DFT results

Formula & Space group & System & lab value & Theory & Remark & Result \\
\hline
Ta$_{2}$CrSe$_{6}$ & C2/m, monoclinic & - & - & MGGAC & - & net magnetization 0.29 μB per atom \\
CuCd6InO8 & P-42m & Zn substituting for Cd (site 3 of 3), 1 in 12 & - & DFT-r2SCAN & - & density of states N(E) averaged over approximately E$_{F}$ ± 0.4 eV 0.133 states/eV per atom; spin polarization around the Fermi energy -57.16 %; total magnetic moment per cell 1.067 Bohr magnetons; largest single-site spin moment (m$_{max}$) 0.430 Bohr magnetons \\
Ti$_{8}$Al$_{2}$C$_{3}$N$_{3}$ & P3m1, trigonal & O incorporated on the N sublattice (site 2 of 3), 11.1% O & - & r²SCAN+D3(BJ)-ATM & - & density of states N(E) averaged over approximately E$_{F}$ ± 0.4 eV 0.397 states/eV per atom \\
YAlSn$_{2}$ & P4/mmm, tetragonal & neutral Al interstitial, 32-atom cell, from the pure elements & - & DFT-HSE06 & doubtful: it includes the strain energy of another functional's geometry & formation enthalpy 1.38 eV \\
NbWCo$_{4}$ & P$\bar{3}$m1, trigonal & Ti incorporated on the Nb sublattice, 1 in 6 & - & PET-OMAD-S (machine-learned potential) & - & substitution energy E$_{sub}$ -0.40 eV \\
Ti$_{4}$MnRh$_{3}$(110) slab & P4/mmm, tetragonal & 10.5 Å film & - & DFT-HSE06 & - & calculated band gap 0.00 eV \\
AuCu3Sn2Bi2 & P3m1 & neutral Au-on-Cu antisite (next to 1 Au, 1 Cu and 6 Sn), 32-atom cell, from the pure elements & - & DFT-PBEsol & - & formation enthalpy -0.27 eV \\
Sc$_{12}$FeAl$_{3}$ & P4/mmm, tetragonal & neutral Fe-on-Sc antisite defect (site 2 of 5), 32-atom cell & - & PBEsol+DMFT & - & max. long-lived d moment (PM state) 2.053 Bohr magnetons; maximum equal-time d-shell moment 2.477 Bohr magnetons \\
YCuSe$_{2}$ & P3m1, trigonal & - & YCuSe2 (trigonal, P-3): density = 5.57 g/cm³ (X-ray) & DFT-HSE06 & - & lattice parameter a 4.090 Å; c-axis lattice parameter 6.450 Å; density 5.515 g/cm³; mean nearest-neighbour distance 2.540 Å; Cu–neighbour distance averaged over the 4 closest atoms 2.475 Å \\
Sc$_{2}$PdAg & Fm$\bar{3}$m, cubic & - & - & PBEsol+DMFT & - & max. long-lived d moment (PM state) 0.006 Bohr magnetons; maximum equal-time d-shell moment 0.744 Bohr magnetons \\
Al2PAs & Pmn21 & (100) surface, 9.8 Å film & - & r²SCAN+rVV10 & - & valence band maximum below the vacuum level 5.88 eV \\
NbW$_{4}$Mo(100) slab & C2/m, monoclinic & 11.7 Å film & - & SG4 & - & work function φ 4.20 eV \\
VCo$_{3}$(0001) slab & R$\bar{3}$m, rhombohedral & 8.0 Å film & - & DFT-PBEsol & doubtful & density of states N(E) averaged over approximately E$_{F}$ ± 0.2 eV 0.828 states/eV per atom; spin polarization around the Fermi energy -70.37 %; largest single-site spin moment (m$_{max}$) 1.194 Bohr magnetons \\
LaRhGa & P$\bar{6}$2m, hexagonal & - & - & DFT-r2SCAN & - & atomic volume 20.8 Å^3/atom \\
CuNi$_{3}$O$_{4}$ & Fmmm, orthorhombic & - & - & r²SCAN-L & doubtful: it includes the strain energy of another functional's geometry & enthalpy of mixing ΔH$_{mix}$ from the P42/mmc end members CuO and NiO -0.248 meV/atom \\
Ti$_{6}$Ir$_{5}$ & Cmmm, orthorhombic & neutral Ir interstitial, 33-atom cell, Ir-rich & - & optB88-vdW & doubtful: it includes the strain energy of another functional's geometry & formation enthalpy -1.59 eV \\
TiNiSi$_{4}$ & C2/m, monoclinic & neutral Ti vacancy, 36-atom cell & - & DFT-r2SCAN & - & density of states N(E) averaged over approximately E$_{F}$ ± 0.4 eV 0.325 states/eV per atom \\
FePdNi$_{3}$ & P$\bar{1}$, triclinic & - & - & DFT-HSE06 & - & calculated band gap 0.00 eV \\
LaY$_{3}$O$_{6}$ & R3, rhombohedral & neutral Y vacancy (site 1 of 3), 30-atom cell & - & DFT-r2SCAN & - & average outward movement of the atoms coordinating the defect site 0.352 Å; maximum change in position of a host atom 0.411 Å \\
Sr$_{3}$ScCrO$_{6}$ & R$\bar{3}$c, rhombohedral & - & - & HISS & not the ground state & calculated maximum gap around the Fermi energy 5.208 eV; calculated HOMO-LUMO gap 5.208 eV; largest single-site spin moment (m$_{max}$) 2.590 Bohr magnetons \\
Hf$_{10}$In$_{3}$Sb$_{3}$ & P$\bar{6}$2m, hexagonal & neutral O at an interstitial site, 32-atom cell & - & DFT-HSE06 & - & density of states N(E) averaged over approximately E$_{F}$ ± 0.4 eV 0.442 states/eV per atom \\
Sn$_{2}$O$_{3}$ & - & Sb incorporated on the Sn sublattice (6-fold site) in a sheet, 1 in 12 & - & HSEsol & doubtful & electron affinity 3.73 eV \\
ZrTaRu & - & (110) film, about 11 Å thick, with Rh for the outermost Ru & - & HSE12s & - & calculated band gap 0.00 eV \\
BiSeBr & P6$_{3}$mc, hexagonal & two-dimensional structure, 1 layer & bulk BiSeBr (Pnma): optical gap = 1.5 eV (light polarised E parallel to c) & r²SCAN+D3(BJ) & - & calculated band gap 1.95 eV \\